Calculated properties

[r2SCAN+rVV10] a-SiO₂ with an OH site density of 4.1 sites/nm², reaction [C2H3O2]* + Ru(EtCp)(NC4H4) → EtCp* + [C2H3O2]Ru(NC4H4) (Ru(EtCp)(NC4H4) = (ethylcyclopentadienyl)(pyrrolyl)ruthenium) at a full inhibitor layer of acetic acid (bound by AcOH + OH* → C2H3O2* + H2O; 3.4 per nm²), 1.45 nm² cell (remark: not checked against measurements; one patch of a glass that a learned potential made; the by-product is still bonded; the slab has a lower form): reaction energy ΔEr from isolated reactants to the intermediate before by-product release = 1.46 eV
[RPBE//rev-vdW-DF2] reaction Mo(PhEt)2* + O* → Mo(cyclo[C(CHCH3)CHCHCHCHCH])(PhEt)* + OH* on Mo(321), PhEt: ethylbenzene (remark: this method puts whole depositions too far uphill; close to its periodic image, so may depend on the cell's size): reaction energy at infinite separation of the adsorbed species = 0.56 eV